First-principles data

At the r2SCAN level, FeSi3 [Pm-3m, no. 221] shows a formation enthalpy of -0.06 eV/atom.
According to r2SCAN, NbHf2Co2N5 [Cm, no. 8] has a formation enthalpy of -1.09 eV/atom.
According to r2SCAN, TiIrO4 [Pc] has a formation enthalpy of -2.07 eV/atom.
At the r2SCAN level, Ga3Zn2Cu3S8 [P-4, no. 81] shows a formation enthalpy of -0.78 eV/atom.
According to r2SCAN, HgYbI2 [P-3m1, no. 164] has a formation enthalpy of -1.27 eV/atom.
At the HSE06 level, Tc3La2O9 [P-3c1, no. 165] shows a formation enthalpy of -2.33 eV/atom.
At the r2SCAN+U level, Cu3Mo2O10 [P21/c] shows a formation enthalpy of -1.24 eV/atom.
According to r2SCAN+U+rVV10, CuCoO5As [C2/m, no. 12] has a formation enthalpy of -1.12 eV/atom.
At the r2SCAN+rVV10 level, Sn2BeN2 [Pmc2_1, no. 26] shows a formation enthalpy of -0.21 eV/atom.
At the r2SCAN+U level, In2NiCaO5 [C2/m, no. 12] shows a formation enthalpy of -2.07 eV/atom.
According to r2SCAN, Al2Ru3Fe [P4/mmm, no. 123] has a formation enthalpy of -0.48 eV/atom.
According to r2SCAN, Fe2CaO4 [P1, no. 1] has a formation enthalpy of -2.08 eV/atom. When Fe2CaO4 (Pnma) is measured, the formation enthalpy is -363.37 kcal/mol (298 K).
According to r2SCAN+rVV10, In2TlCs2 [I4/mmm, no. 139] has a formation enthalpy of -0.30 eV/atom.
At the r2SCAN level, Cr4CuGdS8 [F-43m, no. 216] shows a formation enthalpy of -1.14 eV/atom.
At the r2SCAN level, Zr3MnN5 [P2_1/m, no. 11] shows a formation enthalpy of -1.47 eV/atom.
According to r2SCAN+rVV10, Al2Ga4Te3S3 [Cm, no. 8] has a formation enthalpy of -0.62 eV/atom.
According to r2SCAN, Zn2SiO4 [Pnma, no. 62] has a formation enthalpy of -2.20 eV/atom. In the lab, Zn2SiO4 (R-3) shows a formation enthalpy of -1636.7 kJ/mol (298 K).
According to r2SCAN, Ag2CsF6 [P4/m, no. 83] has a formation enthalpy of -1.68 eV/atom.
At the PBEsol level, Sr5La3Ga2V6O24 [Cm] shows a formation enthalpy of -2.84 eV/atom.
According to r2SCAN+rVV10, Al2BeGe2As4 [Pc, no. 7] has a formation enthalpy of -0.35 eV/atom.
According to r2SCAN+rVV10, Rh2TeO6 [P-31m, no. 162] has a formation enthalpy of -0.97 eV/atom.
According to r2SCAN, Zr3O2 [Ama2, no. 40] has a formation enthalpy of -2.34 eV/atom.
According to r2SCAN+rVV10, W2Te3 [P21/m] has a formation enthalpy of 0.14 eV/atom.
At the r2SCAN level, RuMoHf [Pmma, no. 51] shows a formation enthalpy of -0.49 eV/atom.
At the r2SCAN level, Sn2WTi [P-1, no. 2] shows a formation enthalpy of -0.08 eV/atom.
According to r2SCAN, NbO5P [Cc, no. 9] has a formation enthalpy of -2.68 eV/atom.
According to r2SCAN, SnGaCa2N3 [P2_1/c, no. 14] has a formation enthalpy of -0.71 eV/atom.
At the r2SCAN+rVV10 level, MgAgLaSe3 [C2/m, no. 12] shows a formation enthalpy of -1.45 eV/atom.
According to r2SCAN, SnCa3O4 [Pmc2_1, no. 26] has a formation enthalpy of -2.73 eV/atom.
According to r2SCAN+rVV10, In3ScS6 [P-4m2, no. 115] has a formation enthalpy of -1.12 eV/atom.
At the r2SCAN level, MoRuPdO6 [P4_2nm, no. 102] shows a formation enthalpy of -1.34 eV/atom.
At the r2SCAN+rVV10 level, AgMgAcSb2 [P3m1, no. 156] shows a formation enthalpy of -0.78 eV/atom.